Task: estimate the rev-vdW-DF2 result for Ir(PF3) adsorbed on Si-terminated IrSi(011) (b < a < c) precovered with 10.2 P nm⁻² (1.57 nm² cell).
Answer: shortest Ir-P distance (adsorbate Ir, surface P) 2.27 Å, shortest Ir-Si distance (adsorbate Ir, surface Si) 2.44 Å, d_min(Ir_ads-Ir_surf) 2.85 Å, d(Ir–P) in the adsorbate 2.18 Å and maximum F-P bond length within the adsorbate 1.59 Å